First-principles data

Compound & Symmetry & Theory & Result \\
\hline
As1 Pt5 Tl1 & P4/mmm & r2SCAN & states at Fermi level with spin-orbit coupling 0.16 per eV per atom \\
Zr3TlIn2 & P4/mmm & r2SCAN & states at Fermi level with spin-orbit coupling 0.57 per eV per atom \\
S4 Se2 Ta2 Ti1 & P3m1 & r²SCAN+rVV10 & states at Fermi level with spin-orbit coupling 0.35 per eV per atom \\
Au1 Ga3 Mg1 & P2$_{1}$/m & r2SCAN & states at Fermi level with spin-orbit coupling 0.26 per eV per atom \\
Au4 Ba2 Pd1 Sn3 & P$\bar{4}$m2 & r2SCAN & states at Fermi level with spin-orbit coupling 0.48 per eV per atom \\
K1 Ta2 Te4 & C2/m & r²SCAN+rVV10 & states at Fermi level with spin-orbit coupling 0.45 per eV per atom \\
Al2 Ba2 Sb3 & C2/m & r²SCAN+rVV10 & states at Fermi level with spin-orbit coupling 0.22 per eV per atom \\
Ca4 Rh7 Sb6 & Im$\bar{3}$m & r2SCAN & states at Fermi level with spin-orbit coupling 0.39 per eV per atom \\
Al1 Mg14 Sn1 & Amm2 & r2SCAN & states at Fermi level with spin-orbit coupling 0.39 per eV per atom \\
Ba2Pd2Sn & Immm & r2SCAN & states at Fermi level with spin-orbit coupling 0.56 per eV per atom \\
Ni2 Pt1 Sc1 & P4/mmm & r2SCAN & states at Fermi level with spin-orbit coupling 0.58 per eV per atom; cohesive energy with spin-orbit coupling 5.24 eV/atom \\
Al1 Hf3 Ru4 & R$\bar{3}$m & r2SCAN & states at Fermi level with spin-orbit coupling 0.39 per eV per atom; cohesive energy with spin-orbit coupling 6.61 eV/atom \\